With r2SCAN+rVV10, we obtain for Ga7As3O18 in P-1 a net spin moment of 0.00 μ_B/atom.

Calculations on Sc5As4Se in Immm with r²SCAN yield a B0 of 91 GPa.

With r²SCAN, we obtain for the Ta4PtZn2 (20-21) surface in P6_222 a WF of 4.32 eV.

Calculations on Ba2ZrNbO6 in P-3 with r²SCAN yield a r2SCAN electronic dielectric constant of 5.34.

With r²SCAN, we obtain for sodium bismuth disulfide in Ccc2 a formation energy of -0.87 eV/atom.

Calculations on the Mo3Zn2N (221) surface in P4_132 with r²SCAN yield a γ_surf of 2.20 J/m2.

With r2SCAN+U, we obtain for CaMoO4 in Ia-3d a net spin moment of 0.00 μ_B/atom.

With r2SCAN+rVV10, we obtain for KAlTa4Te4 in P4/m a B0 of 17 GPa.

With r2SCAN+rVV10, we obtain for the (11-1) surface of Sr3AlN3 in P21/c a VBM depth below vacuum of 2.12 eV.

With HSEsol, we obtain for thallium bismuth disulfide in R-3m a formation energy of -0.42 eV/atom.

Calculations on the LuInF6 (100) surface in Pmn2_1 with r²SCAN yield an adsorption energy of CO calculated with this run's functional of -0.36 eV.

Calculations on Y27Ge53 in C2 with r²SCAN yield a weighted surface energy γ̄ (Wulff shape) of 0.37 J/m2, an area fraction of the dominant facet family in the Wulff shape of 72 %, a flatness of the Wulff polyhedron of 4.49, a crystal elongation from the Wulff construction of 1.03, a sphericity (Wulff construction) of 0.62 and an E_f of a 5 nm nanoparticle of -0.551 eV/atom.

Calculations on CaCo2P2 in I4/mmm with r²SCAN yield a net spin moment of 0.28 μ_B/atom.

With r²SCAN, we obtain for Ti9Ta3Sn3C8As3 in Pm a net spin moment of 0.00 μ_B/atom.

Calculations on Cu3Be2Ga3Te8 in P-4 with HSE yield a calculated smallest valence-to-conduction band separation at the same k-point of 1.64 eV and a bandgap calculated with spin–orbit coupling (SOC) of 1.33 eV.

Calculations on Ba2SF2 in P-3m1 with r²SCAN yield a formation energy of -3.46 eV/atom.

With GGA-PBEsol, we obtain for the (010) surface of LaV3O9 in Pna21 a γ_surf of 0.27 J/m2.

With the study of a defect (r2SCAN+rVV10, along one configuration coordinate), we obtain for substitutional Sb on the Te site in Ag2CdSiTe3Se in Cm a width of the acceptor-related luminescence band at room temperature of 0.19 eV.

With an optimally tuned hybrid (PBE-based, with a spin-orbit correction), we obtain for Ca15Al4Sb6Te12 in C2/m a calculated difference between the minimum direct gap and the fundamental gap with the optimally tuned hybrid functional of 0.39 eV.

Calculations on HfNb9C2P7SBr in R3m with r2SCAN+D4 yield a formation energy of -1.09 eV/atom.

With HSEsol, we obtain for BaMg16Zn15Te32 in I-42m a theoretical density of 4.65 g cm⁻³ and a decomposition energy ΔEd (compound minus competing phases) of 42 meV/atom.

Calculations on Cu15In8Al8RhS32 in P2 with r2SCANh yield an atomic volume of 19.9 Å³ per atom.

With HSE, we obtain for CsLaMgTe3 in Cmcm a formation energy of -1.50 eV/atom.

Calculations on Mg3Pt6HgGa2 in I4/mmm with GGA-PBEsol yield a net spin moment of 0.00 μ_B/atom.